## TiMnIrRu in P-43m
HSE06 results
theoretical bandgap energy: 0.00 eV

## Ba₂SrFe₃O₉ in P-3m1, sheared by +0.75% between the [11-20] and [1-100] axes
HISS results
theoretical bandgap energy: 0.00 eV

## In₃Ga₅P₆As₂ in R3m
HSE06 results
theoretical bandgap energy: 1.10 eV

## Pb₅SnSe₆ in P-3m1, uniaxially strained by +3% along [0001]
r2SCAN+rVV10 results
theoretical bandgap energy: 0.19 eV

## AgZnSeH in R-3m
HSE06 results
theoretical bandgap energy: 2.15 eV

## LaMnGe in Pmmn, up-up-down-down spin configuration
HSE06 results
theoretical bandgap energy: 0.00 eV

## SrVNiAs₂ in I-4m2
rMS-RPBEl results
theoretical bandgap energy: 0.00 eV

## AuAgPdSn in Ama2
vdW-DF-cx results
theoretical bandgap energy: 0.00 eV

## Ba₂InSnP in P2₁/m
HSE06 results
theoretical bandgap energy: 0.19 eV

## YRu2Cu3 in P6/mmm
WC results
theoretical bandgap energy: 0.00 eV

## W₂Mo₂NbCrC₆ in Cm, -3.6% biaxial strain parallel to (001)
HISS results
theoretical bandgap energy: 0.00 eV

## C₃H₉ClGe in P2₁/m
HSE06+D3 results
theoretical bandgap energy: 6.82 eV